formula	symmetry	case	theory	remark	substitution energy E$_{sub}$ [eV]
Sn2SiGe3	P3m1	Al substituting for Sn (next to 3 Ge and 1 Sn), 1 in 12	PET-MAD-S 1.6 (machine-learned potential)	-	-0.35
Sr3LaSi8	R32	Ge substituting for Si (site 1 of 2), 1 in 16	PBE	-	-0.05
ordered Mg$_{0.5}$Zn$_{0.5}$O	C2/m, #12	point defect N$_{\mathrm{O}}$ (next to 3 Mg and 3 Zn), 1/16 substitution	LDA	doubtful: it includes the strain energy of another functional's geometry	4.87
spinel MgRh$_{2}$O$_{4}$	Fd$\bar{3}$m, #227	point defect Cu$_{\mathrm{Mg}}$, 1/8 substitution	SevenNet-0 (machine-learned potential)	-	4.02
ScRh$_{3}$B	R$\bar{3}$m, #166	point defect C$_{\mathrm{B}}$, 1/7 substitution	PET-OMAD-S (machine-learned potential)	-	0.90
WMo$_{3}$Se$_{2}$Te$_{6}$	P$\bar{6}$m2, #187	point defect P$_{\mathrm{Se}}$, 1/6 substitution	PET-OMat-S (machine-learned potential)	doubtful: it includes the strain energy of another functional's geometry	1.00
IGZO (InGaZnO$_{4}$)	R3m, #160	point defect Al$_{\mathrm{Zn}}$, 1/7 substitution	PBE	-	-3.15
SrAuSi$_{3}$	I4mm, #107	point defect In$_{\mathrm{Au}}$, 1/5 substitution	PBEsol+D3(BJ)	doubtful: it includes the strain energy of another functional's geometry	1.65
ordered Ge$_{0.125}$Sn$_{0.875}$	P$\bar{4}$3m, #215	point defect In$_{\mathrm{Ge}}$, 1/4 substitution	PBEsol	doubtful: it includes the strain energy of another functional's geometry	-0.13
HfZrGe$_{2}$O$_{8}$	I$\bar{4}$, #82	point defect Al$_{\mathrm{Ge}}$ (site 2 of 2), 1/4 substitution	SevenNet-l3i5 (machine-learned potential)	-	-1.57
In4AsP3	P-43m	Sn substituting for P, 1 in 12	PBE	-	1.53
LaAgHf$_{2}$O$_{6}$	Pmn2$_{1}$, #31	point defect N$_{\mathrm{O}}$ (site 3 of 4), 1/24 substitution	MACE-MPA-0 (machine-learned potential)	-	4.72
chalcopyrite silver gallium telluride	-	point defect Pb$_{\mathrm{Ag}}$, 1/8 substitution	r²SCAN	-	1.28
scheelite-type lead tungstate	-	point defect P$_{\mathrm{O}}$, 1/16 substitution	PBEsol	-	5.63
MoSSe	P$\bar{6}$m2, #187	point defect Fe$_{\mathrm{Mo}}$ (next to 6 Se), 1/8 substitution	rev-vdW-DF2	-	2.24
gallium phosphide (GaP)	P3m1, #156	point defect Zn$_{\mathrm{Ga}}$, +0.75% biaxial strain in the (0001) plane, 1/18 doping	PBE	doubtful	0.83